Calculated properties

Calculations on Be2CdSe3 (Fdd2) with GLLB-SC yield a hole mass (harmonic mean over directions) of 0.440 m_e.
With MGGAC, we obtain for ordered In0.5Ga0.5S (C2/c) a hole mass (harmonic mean over directions) of 0.289 m_e.
With GLLB-SC, we obtain for InSbS4 (P2/m) a hole mass (harmonic mean over directions) of 0.826 m_e.
With TASK, we obtain for a sheet of WTe2 (P-6m2) (2 layers) a hole mass (harmonic mean over directions) of 0.368 m_e.